Computed values

crystal, space group, system, measured, method, remark, result
orthorhombic Ag6 Ga1 Sb1, "Pmm2, No. 25", -, -, DFT-LDA, -, density of states within about 0.2 eV of the Fermi energy 0.283 states/eV per atom
tetragonal Al1 Bi1 La2 O6, "P4/mmm, No. 123", -, -, DFT (PBE), doubtful, density of states within about 0.2 eV of the Fermi energy 0.262 states/eV per atom
CuSn3O4, P4mm, -, -, PBEsol+D3(BJ), -, density of states within about 0.2 eV of the Fermi energy 0.212 states/eV per atom
hexagonal Re1 Se4 Sn1, "P6̄m2, No. 187", +1.6% biaxial strain parallel to (0001), -, r2SCAN meta-GGA, -, density of states within about 0.2 eV of the Fermi energy 0.381 states/eV per atom
hexagonal Ge1 Ni2, "P6₃/mmc, No. 194", lattice parameters set to Pd₂Ge values, -, DFT (PBE), -, density of states within about 0.2 eV of the Fermi energy 0.919 states/eV per atom; spin polarization near the Fermi level -3.71 %; maximum local spin moment 0.069 μ_B
tetragonal Hg2 N2 Zn1, "I4/mmm, No. 139", lattice parameters set to Cd₂ZnN₂ values, -, DFT (PBE), -, density of states within about 0.2 eV of the Fermi energy 0.217 states/eV per atom
cubic Co1 Mo2, "Fm3̄m, No. 225", -, -, AM05, -, density of states within about 0.2 eV of the Fermi energy 1.281 states/eV per atom
Ge2Ga2Te5, P-3m1, -, -, DFT-LDA, -, density of states within about 0.2 eV of the Fermi energy 0.445 states/eV per atom
cubic Al1 Pt3, "Pm3̄m, No. 221", +3% uniaxial deformation along [110], -, RPBE, -, density of states within about 0.2 eV of the Fermi energy 0.675 states/eV per atom; average Fermi velocity 3.842 10⁵ m/s
trigonal Mo1 N2 V1, "P3̄m1, No. 164", -3% biaxial strain parallel to (0001), -, WC, -, density of states within about 0.2 eV of the Fermi energy 0.434 states/eV per atom; average Fermi velocity 5.428 10⁵ m/s; ΔE vs. the undeformed cell 41.14 meV/atom; half-trace of the in-plane stress tensor (compression negative) -25.06 GPa
orthorhombic Co1 Cu1 Si2, "Pmc2₁, No. 26", +0.75% biaxial strain parallel to (001), -, DFT (PBE), -, density of states within about 0.2 eV of the Fermi energy 0.309 states/eV per atom
trigonal C1 N2 Ti2 V1, "P3̄m1, No. 164", +1.6% uniaxial deformation along [0001], -, r2SCAN meta-GGA, doubtful, density of states within about 0.2 eV of the Fermi energy 0.475 states/eV per atom
AuMn, Pm-3m, on the lattice of NiMn, "unstrained AuMn (CsCl type, tetragonally distorted at room temperature, P4/mmm): ordered moment = 4.6 μB (for Mn, extrapolated to 0 K)", WC, -, density of states within about 0.2 eV of the Fermi energy 0.929 states/eV per atom; average Fermi velocity 3.924 10⁵ m/s; spin polarization near the Fermi level -57.06 %; maximum local spin moment 3.025 μ_B
trigonal ordered ReS₁.₅Te₀.₅, "P3m1, No. 156", lattice parameters set to W₂S₃Te values, -, DFT-LDA, -, density of states within about 0.2 eV of the Fermi energy 0.811 states/eV per atom; maximum local spin moment 0.000 μ_B
tetragonal As2 Ba1 Cu2, "I4/mmm, No. 139", at 20 GPa, -, DFT (PBEsol), -, density of states within about 0.2 eV of the Fermi energy 0.260 states/eV per atom
orthorhombic Ge1 In1 Pd2, "Pmn2₁, No. 31", -, -, DFT-LDA, -, density of states within about 0.2 eV of the Fermi energy 0.320 states/eV per atom
orthorhombic Fe1 Mn2 Ni4 Pt1, "Pmm2, No. 25", -1.5% biaxial strain parallel to (010), -, r2SCAN meta-GGA, -, density of states within about 0.2 eV of the Fermi energy 0.587 states/eV per atom; spin polarization near the Fermi level -36.26 %; maximum local spin moment 3.607 μ_B
VC, P63/mmc, -, -, rev-vdW-DF2, -, density of states within about 0.2 eV of the Fermi energy 0.681 states/eV per atom; average Fermi velocity 3.679 10⁵ m/s
rhombohedral Pd3 Pt1 Si4, "R3, No. 146", -, -, DFT (PBEsol), -, density of states within about 0.2 eV of the Fermi energy 0.365 states/eV per atom
monoclinic Au3 Cu1 Sn4, "C2/m, No. 12", +2% biaxial strain parallel to (001), -, optB88-vdW, -, density of states within about 0.2 eV of the Fermi energy 0.365 states/eV per atom; ΔE vs. the undeformed cell 5.206 meV/atom; half-trace of the in-plane stress tensor (compression negative) 1.704 GPa
trigonal As1 In2 N1, "P3m1, No. 156", lattice parameters set to In₂NP values, -, DFT (PBEsol), -, density of states within about 0.2 eV of the Fermi energy 0.166 states/eV per atom; average Fermi velocity 3.988 10⁵ m/s
orthorhombic K1 O1 Se1 Ti1, "Pmm2, No. 25", -, -, DFT (PBE), -, density of states within about 0.2 eV of the Fermi energy 0.457 states/eV per atom; average Fermi velocity 1.696 10⁵ m/s; spin polarization near the Fermi level 98.59 %; maximum local spin moment 0.820 μ_B
monoclinic ordered Hf₀.₅Zr₀.₅, "Cm, No. 8", lattice parameters set to HfTi values, -, DFT (PBE), -, density of states within about 0.2 eV of the Fermi energy 0.837 states/eV per atom
monoclinic Fe6 Ru1, "C2/m, No. 12", -, -, DFT-LDA, -, density of states within about 0.2 eV of the Fermi energy 1.033 states/eV per atom; spin polarization near the Fermi level 21.64 %; maximum local spin moment 2.284 μ_B
trigonal S2 Se2 Sn1 V1, "P3m1, No. 156", -1.6% biaxial strain parallel to (0001), -, PBE+D3(BJ), -, density of states within about 0.2 eV of the Fermi energy 0.325 states/eV per atom; spin polarization near the Fermi level 69.50 %; maximum local spin moment 1.135 μ_B; ΔE vs. the undeformed cell 4.821 meV/atom; half-trace of the in-plane stress tensor (compression negative) -2.355 GPa
MoSiC2, P-4m2, +2% biaxial strain in the (001) plane, -, DFT (PBE), -, density of states within about 0.2 eV of the Fermi energy 0.692 states/eV per atom; average Fermi velocity 3.770 10⁵ m/s; ΔE vs. the undeformed cell 7.623 meV/atom; half-trace of the in-plane stress tensor (compression negative) 5.075 GPa
tetragonal Cr2 Tl1, "I4/mmm, No. 139", +1.5% biaxial strain parallel to (001), -, DFT (PBE), -, density of states within about 0.2 eV of the Fermi energy 1.000 states/eV per atom; average Fermi velocity 2.823 10⁵ m/s; ΔE vs. the undeformed cell 3.898 meV/atom; half-trace of the in-plane stress tensor (compression negative) 2.743 GPa
PdNi, R-3m, -, -, rVV10, -, density of states within about 0.2 eV of the Fermi energy 1.502 states/eV per atom; average Fermi velocity 2.987 10⁵ m/s; spin polarization near the Fermi level -75.85 %; maximum local spin moment 0.816 μ_B
CuGaO2, Cmc21, at 2.5 GPa, -, DFT (PBEsol), doubtful, density of states within about 0.2 eV of the Fermi energy 0.110 states/eV per atom
trigonal S2 Se2 V1 Zr1, "P3̄m1, No. 164", +3% biaxial strain parallel to (0001), -, LAK, -, density of states within about 0.2 eV of the Fermi energy 0.510 states/eV per atom; spin polarization near the Fermi level 80.06 %; maximum local spin moment 1.439 μ_B
hexagonal Ba, "P6₃/mmc, No. 194", -, -, DFT (PBE), -, density of states within about 0.2 eV of the Fermi energy 1.417 states/eV per atom
R8 Ge, -, +1% biaxial strain parallel to (0001), -, DFT (PBEsol), -, density of states within about 0.2 eV of the Fermi energy 0.152 states/eV per atom